First-principles data

Within r²SCAN, the (100) surface of MgAl2GeN4 (I-42m) (4.5 Å film) is found to have a mean distance to the nearest neighbour of 1.827 Å, a distance between the film's outermost nuclei of 4.313 Å and a shortest distance between two atoms of 1.757 Å.

Within r²SCAN, the (111) surface of Pd3Cu (Pm-3m) (11.0 Å film) is found to have a mean distance to the nearest neighbour of 2.681 Å, a distance between the film's outermost nuclei of 8.847 Å and a shortest distance between two atoms of 2.661 Å.

The (010) surface of RuNi5 (Pmmn) (15.0 Å film) was studied in r²SCAN, where its mean distance to the nearest neighbour equals 2.452 Å, its distance between the film's outermost nuclei equals 13.62 Å and its shortest distance between two atoms equals 2.401 Å.

Within r²SCAN, the (110) surface of RuNi3Al4 (P4/mmm) (10.4 Å film) is found to have a mean distance to the nearest neighbour of 2.458 Å, a distance between the film's outermost nuclei of 8.466 Å and a shortest distance between two atoms of 2.375 Å.

Within HSE, the ordered Mg0.4Hg0.2Zn0.4Se(11-20) surface (R3m) (4.1 Å thick film) is found to have a mean distance to the nearest neighbour of 2.415 Å, a distance between the film's outermost nuclei of 2.759 Å and a shortest distance between two atoms of 2.352 Å.

The (10-10) surface of YZn2Ga (P63/mmc) (3.7 Å film) was studied in r²SCAN, where its mean distance to the nearest neighbour equals 2.768 Å, its distance between the film's outermost nuclei equals 3.059 Å and its shortest distance between two atoms equals 2.767 Å.

the Mg5Ag4Cu(101) surface (P4/mmm) (12.6 Å thick film) was studied in r²SCAN, where its mean distance to the nearest neighbour equals 2.779 Å, its distance between the film's outermost nuclei equals 11.95 Å and its shortest distance between two atoms equals 2.643 Å.

Within r²SCAN, the Au3Cu(10-10) surface (P6_3/mmc) (9.7 Å thick film) is found to have a mean distance to the nearest neighbour of 2.752 Å, a distance between the film's outermost nuclei of 7.794 Å and a shortest distance between two atoms of 2.717 Å.

Within r²SCAN, the (11-20) surface of HfTa3C2As2 (P3m1) (5.0 Å film) is found to have a mean distance to the nearest neighbour of 2.263 Å, a distance between the film's outermost nuclei of 4.095 Å and a shortest distance between two atoms of 2.089 Å.

Within r²SCAN, the (11-20) surface of Ti3VC2P2 (P3m1) (7.8 Å film) is found to have a mean distance to the nearest neighbour of 2.127 Å, a distance between the film's outermost nuclei of 6.941 Å and a shortest distance between two atoms of 1.949 Å.

Within HSE06+D3, a nanosheet of ZrTeS4 (C2/m) (5L) is found to have a mean distance to the nearest neighbour of 2.577 Å, a height between the outermost atoms of 27.01 Å and a mean spacing of the layers of 6.021 Å.

Within HSE, the NaAg2AsO4(100) surface (I-42m) (4.9 Å thick film) is found to have a mean distance to the nearest neighbour of 1.882 Å, a distance between the film's outermost nuclei of 3.574 Å and a shortest distance between two atoms of 1.665 Å.

the RhGaSb(110) surface (F-43m) (6.5 Å thick film) was studied in r²SCAN, where its mean distance to the nearest neighbour equals 2.589 Å, its distance between the film's outermost nuclei equals 4.556 Å and its shortest distance between two atoms equals 2.520 Å.

A slab cut parallel to the (100) plane of Fe4Pd4Ni5 (thickness ≈ 9 Å, indices referred to the ordered cell, Mn substituted for the outermost Fe) was studied in GGA-PBEsol, where its mean distance to the nearest neighbour equals 2.449 Å, its height between the outermost atoms equals 8.689 Å and its distance from a replaced site to the nearest atom of the rest of the film equals 2.460 Å.

the Sc4CoNi3(110) surface (P4/mmm) (11.0 Å thick film) was studied in GGA-PBEsol, where its mean distance to the nearest neighbour equals 2.599 Å, its distance between the film's outermost nuclei equals 8.898 Å and its shortest distance between two atoms equals 2.462 Å.

Within r²SCAN, the C14 CeOs2(10-10) surface (9.2 Å thick film) is found to have a mean distance to the nearest neighbour of 2.710 Å, a distance between the film's outermost nuclei of 7.929 Å and a shortest distance between two atoms of 2.472 Å.